{"compound": "Tl4Al3Ge3O12Br", "space_group": "P-43n", "method": "DFT (r2SCAN)", "volume [Å³ per atom]": 19.4}
{"compound": "Pt2TeCl2", "space_group": "Ibam", "method": "DFT-PBE", "volume [Å³ per atom]": 29.1}
{"compound": "ζ-Nb4C3", "method": "DFT (r2SCAN)", "volume [Å³ per atom]": 12.5}
{"compound": "NaCu2S2", "space_group": "P-3m1", "method": "DFT (r2SCAN)", "volume [Å³ per atom]": 17.0}